Computed values

With r²SCAN+U, we obtain for tetragonal Rb4PuO5 (space group I4, #79) a zz component of the Rb electric-field-gradient tensor in its principal axis system of -7.24 ×10²¹ V/m², a (Vxx − Vyy)/Vzz at the Rb site of 0.68, a magnitude of CQ(Rb) of 23.4 MHz and a maximum rubidium nuclear quadrupole resonance (NQR) frequency of 12.6 MHz. With r²SCAN, we obtain for Ti6VZn5 (space group Cmmm) an orbital-resolved DOS at EF for Ti 3d (eV⁻¹ per Ti atom) of 0.71, an orbital-resolved DOS at EF for V 3d (eV⁻¹ per V atom) of 0.69 and an orbital-resolved DOS at EF for Zn 3d (eV⁻¹ per Zn atom) of 0.013. With r²SCAN, we obtain for the 193Ir Mössbauer spectrum of monoclinic Ag2Ir3O8 (space group C2/m, #12) an average isomer shift relative to Ir metal of -0.41 mm/s. With r²SCAN, we obtain for orthorhombic BaCa2Ga2Ge2 (space group Immm, #71) an average volume per atom of 26 Å^3/atom. Calculations on monoclinic KLiWF6 (space group C2/c, #15) with r²SCAN+U yield an energy above hull (E_hull) of 19 meV per atom and a mass per unit volume of 4.06 g cm⁻³. With r²SCAN, we obtain for hexagonal YNi2Si (space group P63/mmc, #194) a minimum nickel–silicon bond distance d_min of 2.34 Å and a minimum yttrium–nickel bond distance d_min of 2.80 Å. With r²SCAN, we obtain for hexagonal TiMoGaC (space group P-6m2, #187) a worst-axis ρ0λ of 34.3 ×10⁻¹⁶ Ω m². Calculations on CaLa2Au6 (space group P6/mmm) with r²SCAN yield a bare conduction-electron plasma energy Ep of 4.59 eV, a minimum principal-axis bare plasma energy ħω_p,min of 3.80 eV, a lowest-energy plasmon of 11.25 eV, a plasmonic figure of merit −ε′/ε″ at 633 nm of 0.70, a solar absorptance αs (opaque) of 40 % and a luminous transmittance T_lum for a 10 nm thin film of 45 %. Calculations on monoclinic Ba5(AsO4)3S (space group P21/m, #11) with r²SCAN yield an elastic tensor component C46 of -1.1 GPa. With r²SCAN+rVV10, we obtain for triclinic C14H6Br2O2 (space group P-1, #2) an energy above hull (E_hull) of 282 meV per atom, an E_coh per atom of 5.50 eV/atom and a mass per unit volume of 2.23 g cm⁻³. With r²SCAN+U, we obtain for monoclinic Cs2Cu3VF12 (space group Cm, #8) an average volume per atom of 16 Å^3/atom. With r²SCAN, we obtain for Pd2Au8Zn (space group C2/m) a Fermi-level density of states of 0.31 per eV per atom.